First-principles data

When interstitial Ag in m-hafnium oxide (charge +1, atom: O with 3 Hf at 2.12 to 2.19 Å and 1 Ag at 2.13 Å, 2.1 Å from the defect) is calculated with r2SCAN, the net Bader charge on O in the ground state is -1.25 e and the Bader charge difference Δq of O (defective minus pristine crystal) is 0.04 e.
We ran r2SCAN on r2SCAN+rVV10 geometries on an O atom (in a molecule with no bond to the surface; bonded to C and Si; one of 2 alike) of intact adsorbed (3-aminopropyl)triethoxysilane on amorphous SiO2 with 4.1 OH groups/nm² (coverage 0.69 per nm²) (remark: one small patch, and a learned potential made the glass; the surface is metastable, as it has a lower form) and found that its O Bader charge (ground state) is -1.40 e, its Bader atomic charge q(O) in the core-hole final state, hole charge counted is -0.79 e, its ΔN_Bader of the adsorbate (core-hole state minus ground state, overestimates charge transfer) is 0.04 and its difference between the highest and lowest initial-state O 1s shifts of like atoms is 0.11 eV.
When a surface O atom (bonded to H and 2 Al, and to Al of the adsorbate; donating 2 H bonds to O; 0.2 Å above the adsorbate-free surface's top heavy atom) beside the adsorbed product of the step O-H* + AlMe3 → O-AlMe2* + CH4 on hydroxylated (0001) surface of α-Al2O3 with a bridging OH density of 15.3 nm⁻² (coverage 0.73 per nm²) is calculated with r2SCAN on r2SCAN+rVV10 geometries (remark: the product may have lower forms), the O Bader charge (ground state) is -1.56 e and the Bader atomic charge q(O) in the core-hole final state, hole charge counted is -0.97 e.
We ran r2SCAN on the Mg-Al pair (Mg_Zn–Al_Zn) in monoclinic IGZO (InGaZnO4) [P2/m] (Ga and Zn ordered in rows, charge +1, atom: O with 1 Al at 1.79 Å, 1 Ga at 1.92 Å and 1 Mg at 2.00 Å, 1.8 Å from the defect) and found that its net Bader charge on O in the ground state is -1.51 e and its Bader charge difference Δq of O (defective minus pristine crystal) is -0.21 e.